Computed values

## monoclinic C5 Ge2 Si4 Sn3 (#8), 4.5 GPa
PET-OMat-S (machine-learned potential) results
volume: 15.0 Å³ per atom

## tetragonal Ag1 Br1 Cl1 Li1 (#123), (100) in-plane biaxial strain of +1.2%
GGA-PBE results
lattice constant c: 5.674 Å
density: 4.308 g/cm³
mean distance to the nearest neighbour: 2.796 Å
shortest distance from Li to its first shell of neighbours: 2.796 Å
longest distance from Li to its first shell of neighbours: 2.837 Å
strain normal to the (100) plane: -1.269 %

## rhombohedral Na2 Nb1 O6 Ta1 (#146)
r²SCAN results
mean electron effective mass: 0.75 electron masses

## rhombohedral Mg1 O8 Zn7 (#160), (10-10) in-plane biaxial strain of -0.5%
rigid-ion Morse (force field) results
energy relative to the unstrained cell: 0.322 meV/atom
mean in-plane stress, positive in tension: -0.880 GPa

## orthorhombic Cr1 O4 V1 (#65), -1% uniaxial deformation along [001]
GGA-PBE results
longest distance from O to its first shell of neighbours: 1.950 Å
mean transverse strain: 0.306 %

## Ga4Al3P7 (R3m)
PET-MAD-S 1.6 (machine-learned potential) results
elastic Debye temperature: 458.1 K

## α-VSO5, ISPIN = 1
BLYP results
remark: doubtful: it includes the strain energy of another functional's geometry
energy relative to the ferromagnetic start: 389.8 meV per V atom

## SbGaP2 (P3m1)
PBE+D3(BJ) results
density of states within about 0.2 eV of the Fermi level: 0.368 states/eV per atom